Calculated properties

Ta4NbW5 (P4/mmm) / WC / volume 17 Å³/atom
Al4Se3S3 (Cm, no. 8), -1% uniaxial strain along [001] / rVV10 / calculated band gap 1.5 eV